cubic MnSb₃ (space group No. 204), (100) surface by r2SCAN meta-GGA -> surface energy per unit area 0.53 J/m2
tetragonal MnFe₃Al₄ (space group No. 123), (100) surface by r2SCAN meta-GGA -> surface energy per unit area 1.97 J/m2
monoclinic CdZn₂Se₃ (space group No. 9), (331̄) surface by r2SCAN meta-GGA -> surface energy per unit area 0.40 J/m2
tetragonal Mo₂CuAl₅ (space group No. 123), (101) surface by r2SCAN meta-GGA -> surface energy per unit area 2.13 J/m2
cubic Sc₂OsRh (space group No. 225), (111) surface by r²SCAN+rVV10 -> surface energy per unit area 2.42 J/m2
rhombohedral Hf₃MnFe₈ (space group No. 160), (112̄3) surface by r2SCAN meta-GGA -> surface energy per unit area 2.61 J/m2
orthorhombic YPdSn (space group No. 62), (100) surface by r2SCAN meta-GGA -> surface energy per unit area 1.34 J/m2
hexagonal Th₅NiBi₃ (space group No. 193), (0001) surface, non-spin-polarized by r2SCAN meta-GGA -> surface energy per unit area 1.07 J/m2
ordered inverse spinel Zn₂SnO₄ (space group No. 91), (100) surface by r²SCAN+rVV10 -> surface energy per unit area 1.40 J/m2
rhombohedral CdNi₄O₈ (space group No. 166), (011̄8) surface by r2SCAN meta-GGA -> surface energy per unit area 0.86 J/m2
LiSr2Ga7 (space group P-4m2), (111) surface by r2SCAN meta-GGA -> surface energy per unit area 0.83 J/m2
orthorhombic AuAl₁₆Ti₇O₄₀ (space group No. 42), (010) surface by r2SCAN meta-GGA (remark: perhaps lowered by a distortion) -> surface energy per unit area 2.39 J/m2
orthorhombic U₂Ru₅In (space group No. 55), (201) surface by r2SCAN meta-GGA -> surface energy per unit area 1.55 J/m2
tetragonal LiBiF₄ (space group No. 88), (112) surface by r²SCAN+rVV10 -> surface energy per unit area 0.57 J/m2
Sc2RuZn3 (space group R-3m), (02-21) surface by r²SCAN+rVV10 -> surface energy per unit area 1.73 J/m2
B2 YMg (space group Pm-3m), (100) surface by r2SCAN meta-GGA -> surface energy per unit area 1.03 J/m2
orthorhombic Ho₃SbO₇ (space group No. 63), (011) surface by r2SCAN meta-GGA -> surface energy per unit area 1.11 J/m2
monoclinic CoGe, (100) surface, non-spin-polarized by r2SCAN meta-GGA -> surface energy per unit area 1.69 J/m2
tetragonal Pb₈Zr₄Ti₃SiO₂₄ (space group No. 107), (001) surface by r2SCAN meta-GGA (remark: may be polar) -> surface energy per unit area 0.99 J/m2
rhombohedral NiSn₁₅Te₁₆ (space group No. 160), (021) surface by r²SCAN+rVV10 -> surface energy per unit area 0.34 J/m2
TmAuGa2 (space group Cmcm), (041) surface by r2SCAN meta-GGA -> surface energy per unit area 1.14 J/m2
cubic W₂₄Mo₇Sn (space group No. 225), (110) surface by r2SCAN meta-GGA -> surface energy per unit area 3.24 J/m2
Zr5Hg3 (space group I4/mcm), (110) surface by r2SCAN meta-GGA -> surface energy per unit area 1.53 J/m2
cubic Mg₃HgSe₄ (space group No. 215), (210) surface by r²SCAN+rVV10 -> surface energy per unit area 0.74 J/m2
trigonal Bi₄CdTe₇ (space group No. 164), (101̄4) surface by r²SCAN+rVV10 -> surface energy per unit area 0.44 J/m2
Na6CoF8 (space group Fm-3m), (311) surface by r2SCAN meta-GGA (remark: may be polar) -> surface energy per unit area 0.67 J/m2
orthorhombic Ta₂MoC₃ (space group No. 71), (130) surface by r2SCAN meta-GGA -> surface energy per unit area 1.49 J/m2
cubic Mg₃GaN (space group No. 221), (310) surface by r2SCAN meta-GGA -> surface energy per unit area 1.12 J/m2
Mo6Ni7 (space group R-3m), (20-25) surface by r2SCAN meta-GGA -> surface energy per unit area 2.78 J/m2
cubic TaW₇ (space group No. 229), (321) surface by r²SCAN+rVV10 -> surface energy per unit area 4.20 J/m2
hexagonal ZrPtAl (space group No. 189), (101̄1) surface by r2SCAN meta-GGA -> surface energy per unit area 1.94 J/m2
monoclinic RbKCO₃ (space group No. 15), (001) surface by r2SCAN meta-GGA -> surface energy per unit area 0.31 J/m2